Calculated properties

According to DFT-r2SCAN, Rb₂K₂ZrPo₄ (space group Pnma) has a ΔEf of -1.0 eV/atom.
According to r2SCAN+U+rVV10, V₂WO₇ (space group Cm) has a ΔEf of -2.3 eV/atom.
At the DFT-r2SCAN level, Zr₂TiO₆ (space group C2/c) shows a ΔEf of -3.6 eV/atom.
According to DFT-r2SCAN, CuZrNS (space group Pmn2₁) has a ΔEf of -1.3 eV/atom.
According to DFT-r2SCAN, Ni₂Pt₃ (space group P-1) has a ΔEf of -0.1 eV/atom.
At the DFT-r2SCAN level, Ti₅MnSb₃ (space group P6₃/mcm) shows a ΔEf of -0.5 eV/atom.
At the DFT-r2SCAN level, BeGa₂SiN₄ (space group C222₁) shows a ΔEf of -1.0 eV/atom.
According to r2SCAN+rVV10, SrCaAu₂As₂ (space group Pmma) has a ΔEf of -1.0 eV/atom.
According to DFT-r2SCAN, Ta3V (space group Cmmm) has a ΔEf of 0.0 eV/atom.
According to DFT-r2SCAN, SrH₂ (space group P4/nmm) has a ΔEf of -0.6 eV/atom. Measurements on SrH2 (Pnma) find a formation enthalpy of -182.4 kJ/mol, or -0.6301 eV/atom (298 K).
According to DFT-r2SCAN, In3O4 (space group Fd-3m) has a ΔEf of -1.6 eV/atom.
At the r2SCAN+rVV10 level, ZnInAlAs₂Te (space group Cm) shows a ΔEf of -0.5 eV/atom.
At the r2SCAN+rVV10 level, NiBBi (space group C2/c) shows a ΔEf of -0.1 eV/atom.
At the HSE06+D3 level, Sc₂VTe₅ (space group C2/m) shows a ΔEf of -1.1 eV/atom.
According to r2SCAN+rVV10, zinc-blende AlP (space group F-43m) has a ΔEf of -0.7 eV/atom. In experiments on AlP (F-43m), the formation enthalpy is -39.8 kcal/mol (298 K).
According to DFT-r2SCAN, ZnIn2GeN4 (space group Pna21) has a ΔEf of -0.2 eV/atom.
At the DFT-r2SCAN level, Si₃N₄ (space group Pmn2₁) (nonmagnetic calculation) shows a ΔEf of -1.2 eV/atom. As measured, Si3N4 (phase not stated) has a formation enthalpy of -787.8 kJ/mol (298.15 K).
According to DFT-r2SCAN, Co4Pd12S7 (space group I-43m) has a ΔEf of -0.3 eV/atom.
According to DFT-r2SCAN, Mn₄RhAl (space group Amm2) has a ΔEf of -0.3 eV/atom.
At the r2SCAN+U level, NiSc2O5 (space group C2/c) shows a ΔEf of -2.6 eV/atom.
At the DFT-r2SCAN level, BaTi₅Al₃ (space group P2₁/c) shows a ΔEf of -0.3 eV/atom.
According to r2SCAN+rVV10, Nb₅S₂ (space group I4/mmm) has a ΔEf of -0.7 eV/atom.
At the r2SCAN+rVV10 level, Y₂BiO₅ (space group P2₁/c) shows a ΔEf of -2.9 eV/atom.
At the r2SCAN+rVV10 level, TlFeTe₂ (space group I-42d) shows a ΔEf of -0.1 eV/atom.
At the DFT-r2SCAN level, La₂AlWN₅ (space group P-1) shows a ΔEf of -1.4 eV/atom.
At the DFT-r2SCAN level, La3InO6 (space group Ia-3) shows a ΔEf of -3.1 eV/atom.
At the DFT-r2SCAN level, Fe₃GaAs₂ (space group R-3m) shows a ΔEf of 0.0 eV/atom.
According to r2SCAN+rVV10, Bi₂NbO₅ (space group P2) has a ΔEf of -1.9 eV/atom.
At the DFT-r2SCAN level, BaNi₂N₂ (space group I4/mcm) shows a ΔEf of -0.3 eV/atom.
At the DFT-r2SCAN level, Re₃FeIr₂ (space group P-6m2) shows a ΔEf of -0.1 eV/atom.
According to r2SCAN+rVV10, AsSe₂ (space group P-1) has a ΔEf of -0.1 eV/atom.
According to DFT-r2SCAN, Be2GeON2 (space group Cc) has a ΔEf of -1.4 eV/atom.